| formula | symmetry | case | theory | remark | result | lab value |
|---|---|---|---|---|---|---|
| Sr2FeH6 | Fm-3m | - | DFT (r2SCAN) | - | CBM effective mass 1.18 m0 | - |
| Fr4BiAsSb4 | Fmm2 | - | hybrid DFT (HSE06) | - | theoretical bandgap 0.7 eV | - |
| GaAl2BN4 | I-42m | -3% biaxial strain in the (001) plane, other dimensions held | DFT (r2SCAN) | - | strain energy per atom 31.30 meV atom⁻¹; ⟨σ∥⟩ (tension positive) -18.63 GPa | - |
| SbCrO3 | R3c | - | DFT (PBEsol) | - | magnetization M 0.0 Bohr magnetons per atom | - |
| wurtzite beryllium oxide | P6_3mc | sheared by +1.8% between the [11-20] and [0001] axes | hybrid DFT (HSE06) | - | theoretical smallest direct gap 9.498 eV | unstrained BeO (P63mc): band gap = 10.5 eV |
| BaCdPt2In | F222 | - | DFT (PBEsol) | doubtful: it relaxed to a cell whose proportions differ from the given one's by over 8% | near-Fermi-level density of states (DOS, window half-width ≈ 0.2 eV) 0.464 states/eV per atom; polycrystalline shear modulus in the Voigt-Reuss-Hill approximation 22.86 GPa; modulus of elasticity (Hill average) 62.98 GPa; elastic constant C11 108.0 GPa; elastic constant C12 58.64 GPa; elastic constant C13 80.25 GPa | - |
| HfZrN2O | I4mm | at 3 gigapascals | DFT (r2SCAN) | - | theoretical bandgap 2.2 eV | - |
| BaIn4GeSi2 | P4/mmm | on the lattice of BaMg4GeSi2 | optB88-vdW | - | near-Fermi-level density of states (DOS, window half-width ≈ 0.2 eV) 0.499 states/eV per atom | - |
| Ba3S2Te | P-3m1 | - | DFT (PBEsol) | - | CBM effective mass 0.40 m0 | - |
| PdSe2I6 | P-1 | at 4 GPa | DFT (LDA) | - | theoretical smallest direct gap 0.207 eV | - |
| IrPt | Pmma | - | r2SCAN-L | - | near-Fermi-level density of states (DOS, window half-width ≈ 0.2 eV) 1.687 states/eV per atom | - |
| ZnBe4S2Se3 | Imm2 | - | DFT (r2SCAN) | doubtful | orientationally averaged effective hole mass (harmonic average) 0.503 m0 | - |